DFT results

Calculations on YMgB4 [P6/mmm] (1 + 1 superlattice) with DFT-r2SCAN yield a density of states within about 0.4 eV of the Fermi energy of 0.262 states/eV per atom, a directionally averaged bare plasma frequency of 4.129 eV, an intraband plasma energy for polarisation parallel to the basal plane of 4.510 eV, a c-axis unscreened plasma energy of 3.235 eV, a directionally averaged resistivity–mean free path product of 16.68 10⁻¹⁶ Ω m² and a (ρλ)_ab of 14.20 10⁻¹⁶ Ω m².
Calculations on IrRu [No. 12] with DFT-r2SCAN yield a density of states within about 0.4 eV of the Fermi energy of 0.924 states/eV per atom, a maximum zone-centre vibrational frequency of the computational cell of 235.9 cm^-1 and a ΔE_mix vs. P63/mmc Ru and P63/mmc Ir of -84.60 meV per atom.
With r²SCAN+SOC, we obtain for ScTiRh4Ge4 [No. 65] a density of states within about 0.4 eV of the Fermi energy of 0.552 states/eV per atom.
Calculations on Sc2Ag3 [I4/mmm] with AM05 yield a density of states within about 0.4 eV of the Fermi energy of 0.733 states/eV per atom.
With DFT-r2SCAN, we obtain for La4Pt2Cu5Ag [No. 42] a density of states within about 0.4 eV of the Fermi energy of 0.616 states/eV per atom and a maximum zone-centre vibrational frequency of the computational cell of 197.2 cm^-1.
Calculations on TiPd [No. 123] with DFT (LDA) yield a density of states within about 0.4 eV of the Fermi energy of 1.299 states/eV per atom.
Calculations on ZnHfSb [P4/nmm] with DFT-HSE06 yield a density of states within about 0.4 eV of the Fermi energy of 0.305 states/eV per atom.
Calculations on La2NiRhGe6 [Amm2] with DFT-r2SCAN yield a density of states within about 0.4 eV of the Fermi energy of 0.309 states/eV per atom, a maximum zone-centre vibrational frequency of the computational cell of 256.7 cm^-1 and a mixing energy relative to LaRhGe3 and LaNiGe3 in the I4mm structure of -1.287 meV per atom.